{"formula": "one Ta atom adsorbed on the Mo(110) slab with an applied equibiaxial tensile strain of 3%", "xc": "PBEsol", "remark": "the same calculation in r2SCAN+rVV10 missed its lab check on metal adatoms", "adatom binding energy relative to the free atom (negative = bound) [eV]": -7.810}
{"formula": "single Pb atom adsorbed on Ag(111)", "xc": "RPBE", "remark": "the same calculation in r2SCAN+rVV10 missed its lab check on metal adatoms", "adatom binding energy relative to the free atom (negative = bound) [eV]": -2.106}
{"formula": "one Pt atom adsorbed on the W(110) slab with an applied equibiaxial tensile strain of 3%", "xc": "PBEsol", "remark": "the same calculation in r2SCAN+rVV10 missed its lab check on metal adatoms", "adatom binding energy relative to the free atom (negative = bound) [eV]": -7.210}
{"formula": "single Na atom adsorbed on Hf(0001)", "xc": "r2SCAN+rVV10", "remark": "this method missed its lab check on metal adatoms; the slab's magnetism may be an artefact", "adatom binding energy relative to the free atom (negative = bound) [eV]": -2.087}
{"formula": "a single Ag adatom on two layers of pseudomorphic Ag on Pt(111)", "xc": "PBEsol", "remark": "the same calculation in r2SCAN+rVV10 missed its lab check on metal adatoms; the added element's arrangement is assumed", "adatom binding energy relative to the free atom (negative = bound) [eV]": -2.395}
{"formula": "a single Y adatom on bare θ-TaN(0001), ending in Ta", "xc": "rev-vdW-DF2", "remark": "the same calculation in r2SCAN+rVV10 missed its lab check on metal adatoms", "adatom binding energy relative to the free atom (negative = bound) [eV]": -5.201}
{"formula": "a single Y adatom on Ru(0001), with a full layer of H in fcc hollows", "xc": "RPBE", "remark": "the same calculation in r2SCAN+rVV10 missed its lab check on metal adatoms; the adatom is metastable, as it's lower once it enters or rearranges the surface", "adatom binding energy relative to the free atom (negative = bound) [eV]": -4.119}
{"formula": "one Mn adatom on monolayer WS2 stretched biaxially by 1.5%", "xc": "HSE06+D3(BJ)//r2SCAN+rVV10", "remark": "the same calculation in r2SCAN+rVV10 missed its lab check on metal adatoms; functionals disagree on its spin", "adatom binding energy relative to the free atom (negative = bound) [eV]": -0.554}
{"formula": "adsorbed Pt monomer on fully F-capped Si(111) (one F per topmost Si)", "xc": "HSE06+D3(BJ)//r2SCAN+rVV10", "remark": "the same calculation in r2SCAN+rVV10 missed its lab check on metal adatoms; the adatom is metastable, as it's lower once it enters or rearranges the surface; it lies within the top layers, so is no ordinary adatom; an idealized termination", "adatom binding energy relative to the free atom (negative = bound) [eV]": -4.704}
{"formula": "a single Au adatom on Cu(111) under 1.5% of biaxial compression", "xc": "PBEsol", "remark": "the same calculation in r2SCAN+rVV10 missed its lab check on metal adatoms", "adatom binding energy relative to the free atom (negative = bound) [eV]": -3.271}